Simulation summary

## Cu4I3Cl (space group P-43m), -1% biaxial strain in the (001) plane
r2SCAN meta-GGA results
computed smallest direct gap: 1.357 eV

## MgAuF5 (space group P-1)
r2SCAN meta-GGA results
shear modulus (Hill average): 23.61 GPa
Young's modulus (Hill average): 59.46 GPa
Poisson's ratio (Hill average): 0.259
longitudinal speed of sound in a polycrystal: 3.612 km/s
transverse speed of sound in a polycrystal: 2.059 km/s

## monoclinic Pt₃TaSe₈ (space group #12), ε_[001] = -1.6%, uniaxial
HSE03 results
computed band gap: 0.00 eV

## In2Ga5As5Sb2 (space group R3m)
optPBE-vdW results
volume: 27.6 Å³/atom